{"formula": "an adlayer of cod on Al/Cu-terminated θ-CuAl2(101)", "case": "1.41 nm² cell, cod: 1,5-cyclooctadiene", "xc": "optB88-vdW//rev-vdW-DF2", "remark": "not checked against measurements; at best metastable in rev-vdW-DF2; a forced packing, past saturation", "average chemisorption or physisorption energy per adsorbate at 4.3 per nm², negative if bound [eV]": -0.03}
{"formula": "adlayer of COD on Ir(100)", "case": "1.19 nm² cell, cod: 1,5-cyclooctadiene", "xc": "optB88-vdW//rev-vdW-DF2", "remark": "not checked against measurements", "average chemisorption or physisorption energy per adsorbate at 0.8 per nm², negative if bound [eV]": -2.72, "average chemisorption or physisorption energy per adsorbate at 1.7 per nm², negative if bound [eV]": -2.70, "average chemisorption or physisorption energy per adsorbate at 3.4 per nm², negative if bound [eV]": -2.19}
{"formula": "an adlayer of tmeda on Al-terminated NiAl(100)", "case": "1.49 nm² cell, tmeda: tetramethylethylenediamine", "xc": "RPBE//rev-vdW-DF2", "remark": "not checked against measurements; at best metastable in rev-vdW-DF2; a forced packing, past saturation", "average chemisorption or physisorption energy per adsorbate at 3.3 per nm², negative if bound [eV]": 0.83}
{"formula": "an adlayer of NO on Rh(100)", "case": "1.16 nm² cell", "xc": "RPBE//rev-vdW-DF2", "average chemisorption or physisorption energy per adsorbate at 0.9 per nm², negative if bound [eV]": -2.16, "average chemisorption or physisorption energy per adsorbate at 3.4 per nm², negative if bound [eV]": -2.15, "average chemisorption or physisorption energy per adsorbate at 5.2 per nm², negative if bound [eV]": -2.10, "average chemisorption or physisorption energy per adsorbate at 6.9 per nm², negative if bound [eV]": -2.08, "average chemisorption or physisorption energy per adsorbate at 8.6 per nm², negative if bound [eV]": -2.01, "average chemisorption or physisorption energy per adsorbate at 10.3 per nm², negative if bound [eV]": -1.90}